DFT results

DFT (r2SCAN) run on ilmenite-type ZnTiO3(0001) slab in No. 148 finished: adsorption energy of NH3 calculated with this run's functional = -0.87 eV